First-principles data

unpassivated silicon (100) in the p(2×2) tilted-dimer structure, surface Si atom (bonded to 4 Si, and to Ti of the adsorbate; 1.6 Å below the adsorbate-free surface's top heavy atom) beside reacted TiI4 (split into I3Ti (on Si) and I (on Si)), coverage 0.85 per nm² by r2SCAN ΔSCF on r2SCAN+rVV10 geometries (remark: its lab check passed, but had no case like this; other products may be lower) -> binding energy E_b of the silicon 2p3/2 level with respect to the vacuum level of the surface without adsorbates (calibrated to one measured line) 104.22 eV, Si 2p3/2 relative binding energy (substrate line set to zero) -0.02 eV, initial-state Si 2p3/2 chemical shift referenced to the substrate signal 0.00 eV, Si 2p3/2 core-level shift from the substrate line (final-state part only) -0.02 eV
dehydrated amorphous SiO2 surface exposing strained silicon atoms and bearing 1.4 free OH groups per square nanometer, surface Si atom (bonded to 3 O, and to O of the adsorbate; 1.0 Å below the adsorbate-free surface's top heavy atom) beside adsorbed atomic O, coverage 0.69 per nm² by HSE06 ΔSCF on r2SCAN+rVV10 geometries (remark: its lab check passed, but had no case like this; one small patch, and a learned potential made the glass; the surface is metastable, as it has a lower form; a bond of the surface opens) -> binding energy E_b of the silicon 2p3/2 level with respect to the vacuum level of the surface without adsorbates (calibrated to one measured line) 109.09 eV, Si 2p3/2 relative binding energy (substrate line set to zero) 0.24 eV